Computed values

crystal & space group & case & functional & remark & result \\
\hline
yttrium scandium arsenide Y4ScAs5 & I4/m & Hf-for-Sc substitution (Hf_Sc), 1 in 4 & BEEF-vdW & - & density of states within about 0.4 eV of the Fermi level 0.135 states/eV per atom \\
cobalt hafnium zirconium silicide Co6Hf2ZrSi6 & C2/m & - & DFT-PBEsol & - & density of states within about 0.4 eV of the Fermi level 0.554 states/eV per atom \\
MnAu4Ag & P4/mmm & Mo substituting for Mn, 1 in 4 & DFT (r2SCAN) & not the ground state & density of states within about 0.4 eV of the Fermi level 0.356 states/eV per atom; spin polarisation near the Fermi level 0.46 %; net spin moment of the cell 16.49 μB; largest spin moment on one atom 4.380 μB \\
strontium gold antimonide SrAu4Sb & F-43m & neutral Sr-on-Sb antisite (Sr_Sb), 24-atom cell & DFT-PBEsol & - & density of states within about 0.4 eV of the Fermi level 0.258 states/eV per atom \\